Compound	Symmetry	Theory	Result
Zn4CuGaAs	P4/mmm	PBEsol	density of states within about 0.2 eV of the Fermi level 0.317 states/eV per atom
CdHf3N4	#221	OFR2	density of states within about 0.2 eV of the Fermi level 0.159 states/eV per atom
LaPt3P	#99	r²SCAN	density of states within about 0.2 eV of the Fermi level 0.577 states/eV per atom; Drude plasma energy (mean over directions) 3.878 eV; Drude plasma energy (in the basal plane) 3.746 eV; Drude plasma energy (along c) 4.128 eV; resistivity times mean free path, ρλ (mean over directions) 15.68 10⁻¹⁶ Ω m²; resistivity times mean free path, ρλ (in the basal plane) 16.00 10⁻¹⁶ Ω m²
Sn4O5	#87	HSE06	density of states within about 0.2 eV of the Fermi level 0.278 states/eV per atom